First-principles data

Rb2TlScBr6 [R-3] | r2SCAN+rVV10 shifted to the HSE06 gap | long-wavelength limit of the optical refractive index n∞ 1.86 | optical dielectric constant 3.45 | real part of the complex refractive index at 589 nm 1.92 | double refraction at long wavelengths 0.037 | birefringence Δn at 589 nm 0.041 | νd 19
monoclinic Li₂Cd₂TeO₆ [#12] | r2SCAN shifted to the HSE06 gap | long-wavelength limit of the optical refractive index n∞ 1.84 | optical dielectric constant 3.37 | real part of the complex refractive index at 589 nm 1.87 | double refraction at long wavelengths 0.083 | birefringence Δn at 589 nm 0.089 | νd 35
cubic Rb₂PbPdBr₆ [#225] | r2SCAN+rVV10 shifted to the HSE06 gap | long-wavelength limit of the optical refractive index n∞ 2.98 | optical dielectric constant 8.89 | real part of the complex refractive index at 589 nm 0.77 | photon energy hν at the 1 per micron onset of direct absorption 1.06 eV | computed optical absorption onset relative to Eg 0.06 eV | photon energy hν at the 10 per micron onset of direct absorption 1.33 eV
triclinic PuVO₃ [#2] | r2SCAN+U shifted to the HSE06 gap | long-wavelength limit of the optical refractive index n∞ 2.42 | optical dielectric constant 5.85 | real part of the complex refractive index at 589 nm 2.64 | double refraction at long wavelengths 0.254 | birefringence Δn at 589 nm 0.448 | photon energy hν at the 1 per micron onset of direct absorption 2.53 eV